Simulation summary

Crystal & Symmetry & Case & experiment & Method & Result \\
\hline
thallium dodecahydro-closo-dodecaborate (Tl$_2$B$_{12}$H$_{12}$) & Fm-3, #202 & - & - & r2SCAN+rVV10 & theoretical band gap 4.70 eV \\
Hf2CuAl3 & R-3m & (01-15) surface & - & r2SCAN+rVV10 & surface energy γ 2.30 J/m² \\
zincblende cadmium(II) sulfide & F-43m, #216 & - & CdS (P63mc): Grüneisen parameter 0.61 (298 K); CdS (hexagonal, P63mc): linear thermal expansion coefficient 4 10⁻⁶/K (300 K) & r2SCAN, quasi-harmonic to first order & mean linear thermal expansion coefficient at 300 K from r2SCAN 4.0 10⁻⁶/K; r²SCAN mean coefficient of linear thermal expansion (CLTE) between 300 and 1000 K 4.7 10⁻⁶/K; Grüneisen γ (300 K, r²SCAN) 0.48; (∂P/∂T)_V at 300 K (r2SCAN) 0.72 MPa/K \\
AgCdInSe$_3$ & I-42d, #122 & - & - & HSE06 & theoretical direct band gap 1.05 eV \\
strontium nitride chloride (Sr$_2$NCl) & R-3m, #166 & - & - & HSE06+D3 & net magnetic moment μ 0.00 Bohr magnetons per atom \\
Ge$_5$Te$_6$ & C2/c, #15 & - & - & HSE06 & theoretical direct band gap 0.85 eV \\
SrIrP & P2$_1$3, #198 & - & - & r2SCAN+rVV10 & net magnetic moment μ 0.00 Bohr magnetons per atom \\
sphalerite (zinc(II) sulfide) & - & temperature: 600, bands: hse06, carriers: electrons, doping: 19 & - & strained cells' levels (r2SCAN, without spin-orbit coupling) & electron DP constant 6.9 eV \\
In2AlSb3 & I-4m2 & temperature: 300, mass of: In, mass: 69.7 & - & Boltzmann equation in r2SCAN+rVV10, with In's mass set to 69.7 & coherence fraction κ$_C$/(κ$_P$ + κ$_C$) at 300 K from r2SCAN BTE calculations with one element's mass modified 0.47 %; Γ$_{4ph}$/Γ$_{total}$ of heat-carrying phonons at 300 K (r2SCAN, BTE, mass of one element changed) 29.8 %; mean free path Λ$_{50}$ at which the normalized cumulative κ$_{lat}$ reaches 0.5 (r²SCAN BTE, one element's mass modified, T = 300 K) 417.2 nm; κ$_L$ along a at 300 K (BTE, r2SCAN, one element's mass modified) 19.98 W/m-K; κ$_l$,b (300 K, BTE, r2SCAN, mass substitution on one element) 19.98 W/m-K; r²SCAN Boltzmann transport lattice thermal conductivity κ$_{lat}$ along c at 300 K with an artificial mass for one element 12.24 W/m-K \\
Ru2TcGa & No. 225 & - & - & r²SCAN & bulk modulus B$_0$ 258 GPa \\
Sc7NCl12 & R-3 & - & - & r²SCAN & formation energy from the elements -2.23 eV per atom \\
AgCdInS3 & Cm & - & - & r2SCAN+rVV10 & net magnetic moment μ 0.00 Bohr magnetons per atom \\